Computed values

Q: What does HSE give for a (100) slab of FeRhPd (P4/nmm, no. 129) (4.0 Å thick)?
A: The calculated band gap E_g is 0.00 eV.

Q: What does HSE06+D3(BJ) give for Mg substituting for Nb in 1T-NbS2 (P-3m1) (11.1% Mg)?
A: The D(E) averaged from about 0.4 eV below to about 0.4 eV above E_F is 0.328 states/eV per atom.

Task: estimate the r²SCAN result for a Sc atom occupying a Zr lattice site in ordered Zr0.5Ti0.5PdCuIn (P-4m2, no. 115) (substituted fraction x = 1/4).
Answer: substitution energy -0.33 eV

Task: estimate the HSE result for a (101) slab of Y5Sn3 (I4/mcm, no. 140) (13.5 Å thick).
Answer: work function φ 3.35 eV

Task: estimate the GGA-PBEsol result for a (001) slab of TlI3 (Pnma, no. 62) (9.6 Å thick).
Answer: specific surface energy 0.09 J m-2

Q: What does HSE give for a (100) slab of ordered HgS0.4Te0.6 (I-4m2, no. 119) (6.7 Å thick) (remark: doubtful: it includes the strain energy of another functional's geometry)?
A: The specific surface energy is 0.15 J m-2.

Task: estimate the GGA-PBEsol result for Sn5Si2Ge7 (R3m, no. 160).
Answer: D(E) averaged from about 0.4 eV below to about 0.4 eV above E_F 0.129 states/eV per atom

Task: estimate the rVV10 result for a neutral Se vacancy defect (site 3 of 7) in ordered In0.25Ga0.75Se0.875S0.125 (P3m1, no. 156) (48-atom supercell, elemental reference states).
Answer: energy of formation 2.67 eV

Q: What does GGA-PBEsol give for a (110) slab of ScMnRh2 (Fm-3m, no. 225) (4.4 Å thick)?
A: The total magnetic moment per atom is 0.97 μ_B/atom.

Q: What does r²SCAN give for a Sc atom occupying a Ti lattice site in Mg2TiO4 (P4_122, no. 91) (substituted fraction x = 1/4)?
A: The total spin magnetic moment of the cell is 1 μ_B and the highest spin moment of any atom is 0.207 μ_B.

Q: What does PET-OMat-S (machine-learned potential) give for an As atom occupying a Te lattice site in Ge3Se2Te (P2_1/m, no. 11) (substituted fraction x = 1/8)?
A: The substitution energy is 0.48 eV.

Task: estimate the r²SCAN result for neutral interstitial O in La6CO5 (C2/m, no. 12) (36-atom supercell, elemental reference states) (remark: doubtful).
Answer: energy of formation -4.14 eV

Task: estimate the r²SCAN result for a neutral Si vacancy defect in YAuSi (P6_3/mmc, no. 194) (24-atom supercell, elemental reference states).
Answer: energy of formation 2.02 eV

Task: estimate the MACE-MPA-0 (machine-learned potential) result for Pb3STeSe (C2/m).
Answer: average volume per atom 31.0 Å³/atom

Task: estimate the HISS result for HfVSn2O8 (Immm) (remark: doubtful).
Answer: orientationally averaged effective hole mass (harmonic average) 2.558 m_e

Q: What does HSE give for TiV5Pd3 (Fmm2, no. 42) (remark: doubtful: it includes the strain energy of another functional's geometry)?
A: The enthalpy of formation is -0.13 eV/atom.

Task: estimate the GGA-PBEsol result for a Ca atom occupying an Ir lattice site in rutile-type IrO2 (substituted fraction x = 1/8).
Answer: D(E) averaged from about 0.4 eV below to about 0.4 eV above E_F 0.527 states/eV per atom

Task: estimate the HSEsol result for Ba4Pt4In2SnPbGe8 (I4mm, no. 107).
Answer: calculated band gap E_g 0.00 eV

Q: What does HSE give for a (100) slab of Hf2IrSi2 (Immm, no. 71) (5.6 Å thick)?
A: The work function φ is 4.30 eV.

Task: estimate the HLE17 result for a (101) slab of CaY2As2 (P4/mbm, no. 127) (10.5 Å thick).
Answer: work function φ 3.48 eV

Task: estimate the HSE result for the (100) surface of Ni2AuCu (I-4m2) (3.7 Å film) (remark: doubtful).
Answer: work function φ 4.64 eV

Q: What does r²SCAN give for a neutral In-on-Sc antisite (site 3 of 6) in YSc6InN8 (R3m) (48-atom cell)?
A: The average displacement of first-nearest-neighbor atoms away from the defect site is 0.066 Å and the largest displacement magnitude among host-lattice atoms is 0.066 Å.

Q: What does r²SCAN give for neutral interstitial N in Ti8N4O (P-4m2, no. 115) (26-atom supercell, elemental reference states)?
A: The energy of formation is -3.73 eV.

Task: estimate the TM result for a (101) slab of SrZn2P2 (I4/mmm, no. 139) (11.2 Å thick) (remark: doubtful: it includes the strain energy of another functional's geometry).
Answer: specific surface energy 0.84 J m-2